r2SCAN run on CaHfAu₄ (space group P4/mmm, no. 123) finished: plasma energy ħω_p = 3.94 eV, rms band velocity at the Fermi level = 5.78 ×10⁵ m/s, resistivity–mean free path product (ρλ) = 19.6 ×10⁻¹⁶ Ω m², lowest Drude plasma frequency = 3.07 eV, maximum plasma frequency = 4.31 eV, ρλ product along the best axis = 16.3 ×10⁻¹⁶ Ω m²
r2SCAN run on Ti₂Co₂Ga (space group Immm, no. 71) finished: plasma energy ħω_p = 3.39 eV, rms band velocity at the Fermi level = 3.19 ×10⁵ m/s, resistivity–mean free path product (ρλ) = 15.4 ×10⁻¹⁶ Ω m², lowest Drude plasma frequency = 2.71 eV, maximum plasma frequency = 3.98 eV, ρλ product along the best axis = 12.4 ×10⁻¹⁶ Ω m²
r2SCAN run on Ta4Rh5In (space group P4/mmm) finished: plasma energy ħω_p = 5.83 eV, rms band velocity at the Fermi level = 5.64 ×10⁵ m/s, resistivity–mean free path product (ρλ) = 8.52 ×10⁻¹⁶ Ω m², lowest Drude plasma frequency = 5.19 eV, maximum plasma frequency = 6.13 eV, ρλ product along the best axis = 7.56 ×10⁻¹⁶ Ω m²
r2SCAN run on FeB-type YNi (space group Pnma, no. 62) finished: plasma energy ħω_p = 3.54 eV, rms band velocity at the Fermi level = 3.73 ×10⁵ m/s, resistivity–mean free path product (ρλ) = 15.6 ×10⁻¹⁶ Ω m², lowest Drude plasma frequency = 2.72 eV, maximum plasma frequency = 3.95 eV, ρλ product along the best axis = 12.4 ×10⁻¹⁶ Ω m²
r2SCAN run on HfFeRuGa (space group I-4m2, no. 119) finished: plasma energy ħω_p = 1.63 eV, rms band velocity at the Fermi level = 2.88 ×10⁵ m/s, resistivity–mean free path product (ρλ) = 67.4 ×10⁻¹⁶ Ω m², lowest Drude plasma frequency = 1.08 eV, maximum plasma frequency = 1.85 eV, ρλ product along the best axis = 53.2 ×10⁻¹⁶ Ω m²
r2SCAN run on DyMgIn (space group P-62m, no. 189) finished: plasma energy ħω_p = 1.78 eV, rms band velocity at the Fermi level = 4.87 ×10⁵ m/s, resistivity–mean free path product (ρλ) = 78.5 ×10⁻¹⁶ Ω m², lowest Drude plasma frequency = 1.40 eV, maximum plasma frequency = 2.35 eV, ρλ product along the best axis = 46.5 ×10⁻¹⁶ Ω m²
r2SCAN run on La₄Co₂Cu (space group Cmcm, no. 63) finished: plasma energy ħω_p = 2.56 eV, rms band velocity at the Fermi level = 2.82 ×10⁵ m/s, resistivity–mean free path product (ρλ) = 22.9 ×10⁻¹⁶ Ω m², lowest Drude plasma frequency = 2.29 eV, maximum plasma frequency = 2.94 eV, ρλ product along the best axis = 18.6 ×10⁻¹⁶ Ω m²
r2SCAN run on Ca₂Ru₂Ga (space group Immm, no. 71) finished: plasma energy ħω_p = 4.70 eV, rms band velocity at the Fermi level = 6.68 ×10⁵ m/s, resistivity–mean free path product (ρλ) = 15.9 ×10⁻¹⁶ Ω m², lowest Drude plasma frequency = 2.00 eV, maximum plasma frequency = 6.06 eV, ρλ product along the best axis = 9.92 ×10⁻¹⁶ Ω m²
r2SCAN run on Lu₃Co (space group Pnma, no. 62) finished: plasma energy ħω_p = 1.78 eV, rms band velocity at the Fermi level = 1.70 ×10⁵ m/s, resistivity–mean free path product (ρλ) = 29.5 ×10⁻¹⁶ Ω m², lowest Drude plasma frequency = 1.38 eV, maximum plasma frequency = 2.09 eV, ρλ product along the best axis = 22.6 ×10⁻¹⁶ Ω m²
r²SCAN+rVV10 run on BaAg₂AsTe₄ (space group I222, no. 23) finished: plasma energy ħω_p = 2.18 eV, rms band velocity at the Fermi level = 3.77 ×10⁵ m/s, resistivity–mean free path product (ρλ) = 41.0 ×10⁻¹⁶ Ω m², lowest Drude plasma frequency = 1.97 eV, maximum plasma frequency = 2.33 eV, ρλ product along the best axis = 37.9 ×10⁻¹⁶ Ω m²
r2SCAN run on PdAu₃Zn₈ (space group P1, no. 1) finished: plasma energy ħω_p = 5.38 eV, rms band velocity at the Fermi level = 8.43 ×10⁵ m/s, resistivity–mean free path product (ρλ) = 15.5 ×10⁻¹⁶ Ω m², lowest Drude plasma frequency = 5.06 eV, maximum plasma frequency = 5.75 eV, ρλ product along the best axis = 14.3 ×10⁻¹⁶ Ω m²
r2SCAN run on Y₂Ni₃P (space group Fmmm, no. 69) finished: plasma energy ħω_p = 2.30 eV, rms band velocity at the Fermi level = 2.83 ×10⁵ m/s, resistivity–mean free path product (ρλ) = 28.2 ×10⁻¹⁶ Ω m², lowest Drude plasma frequency = 2.06 eV, maximum plasma frequency = 2.47 eV, ρλ product along the best axis = 25.4 ×10⁻¹⁶ Ω m²
r²SCAN+rVV10 run on Fe₂VSe₄ (space group Cm, no. 8) finished: plasma energy ħω_p = 1.44 eV, rms band velocity at the Fermi level = 1.88 ×10⁵ m/s, resistivity–mean free path product (ρλ) = 53.4 ×10⁻¹⁶ Ω m², lowest Drude plasma frequency = 0.36 eV, maximum plasma frequency = 2.37 eV, ρλ product along the best axis = 20.2 ×10⁻¹⁶ Ω m²
r2SCAN run on Zr2NbGe6 (space group C222) finished: plasma energy ħω_p = 4.31 eV, rms band velocity at the Fermi level = 6.59 ×10⁵ m/s, resistivity–mean free path product (ρλ) = 18.3 ×10⁻¹⁶ Ω m², lowest Drude plasma frequency = 4.08 eV, maximum plasma frequency = 4.44 eV, ρλ product along the best axis = 16.8 ×10⁻¹⁶ Ω m²
r2SCAN run on MgTiCuIn (space group P4mm, no. 99) finished: plasma energy ħω_p = 4.10 eV, rms band velocity at the Fermi level = 5.22 ×10⁵ m/s, resistivity–mean free path product (ρλ) = 16.5 ×10⁻¹⁶ Ω m², lowest Drude plasma frequency = 3.40 eV, maximum plasma frequency = 4.41 eV, ρλ product along the best axis = 14.5 ×10⁻¹⁶ Ω m²
r2SCAN run on LaIr2GeAs (space group P4/nmm) finished: plasma energy ħω_p = 3.58 eV, rms band velocity at the Fermi level = 5.18 ×10⁵ m/s, resistivity–mean free path product (ρλ) = 20.8 ×10⁻¹⁶ Ω m², lowest Drude plasma frequency = 2.36 eV, maximum plasma frequency = 4.05 eV, ρλ product along the best axis = 16.3 ×10⁻¹⁶ Ω m²
r2SCAN run on Pd₁₂Au₆Sn (space group R-3, no. 148) finished: plasma energy ħω_p = 3.89 eV, rms band velocity at the Fermi level = 3.88 ×10⁵ m/s, resistivity–mean free path product (ρλ) = 16.3 ×10⁻¹⁶ Ω m², lowest Drude plasma frequency = 3.40 eV, maximum plasma frequency = 4.73 eV, ρλ product along the best axis = 11.4 ×10⁻¹⁶ Ω m²
r2SCAN run on SrZn₂ (space group Imma, no. 74) finished: plasma energy ħω_p = 3.67 eV, rms band velocity at the Fermi level = 4.76 ×10⁵ m/s, resistivity–mean free path product (ρλ) = 20.3 ×10⁻¹⁶ Ω m², lowest Drude plasma frequency = 3.40 eV, maximum plasma frequency = 3.92 eV, ρλ product along the best axis = 20.1 ×10⁻¹⁶ Ω m²
r2SCAN run on Mn₂CrVSe₆ (space group R3, no. 146) finished: plasma energy ħω_p = 1.22 eV, rms band velocity at the Fermi level = 1.70 ×10⁵ m/s, resistivity–mean free path product (ρλ) = 59.3 ×10⁻¹⁶ Ω m², lowest Drude plasma frequency = 1.22 eV, maximum plasma frequency = 1.24 eV, ρλ product along the best axis = 58.7 ×10⁻¹⁶ Ω m²
r2SCAN run on Nb₂Ni₃Cu (space group P6₃/mmc, no. 194) finished: plasma energy ħω_p = 2.92 eV, rms band velocity at the Fermi level = 2.43 ×10⁵ m/s, resistivity–mean free path product (ρλ) = 15.4 ×10⁻¹⁶ Ω m², lowest Drude plasma frequency = 2.85 eV, maximum plasma frequency = 2.95 eV, ρλ product along the best axis = 14.8 ×10⁻¹⁶ Ω m²
r2SCAN run on InGa₃Sn₂ (space group Cmmm, no. 65) finished: plasma energy ħω_p = 9.88 eV, rms band velocity at the Fermi level = 14.0 ×10⁵ m/s, resistivity–mean free path product (ρλ) = 7.38 ×10⁻¹⁶ Ω m², lowest Drude plasma frequency = 9.79 eV, maximum plasma frequency = 9.93 eV, ρλ product along the best axis = 7.25 ×10⁻¹⁶ Ω m²
r2SCAN run on Ho7Co4InGe12 (space group P4/m) finished: plasma energy ħω_p = 2.47 eV, rms band velocity at the Fermi level = 3.22 ×10⁵ m/s, resistivity–mean free path product (ρλ) = 27.6 ×10⁻¹⁶ Ω m², lowest Drude plasma frequency = 1.63 eV, maximum plasma frequency = 3.61 eV, ρλ product along the best axis = 13.6 ×10⁻¹⁶ Ω m²
r2SCAN run on ZnGe₂As₃ (space group Cc, no. 9) finished: plasma energy ħω_p = 2.62 eV, rms band velocity at the Fermi level = 4.35 ×10⁵ m/s, resistivity–mean free path product (ρλ) = 33.3 ×10⁻¹⁶ Ω m², lowest Drude plasma frequency = 1.74 eV, maximum plasma frequency = 3.50 eV, ρλ product along the best axis = 20.1 ×10⁻¹⁶ Ω m²
r2SCAN run on YCr2Fe10 (space group Immm) finished: plasma energy ħω_p = 2.49 eV, rms band velocity at the Fermi level = 2.56 ×10⁵ m/s, resistivity–mean free path product (ρλ) = 23.3 ×10⁻¹⁶ Ω m², lowest Drude plasma frequency = 2.19 eV, maximum plasma frequency = 2.75 eV, ρλ product along the best axis = 21.0 ×10⁻¹⁶ Ω m²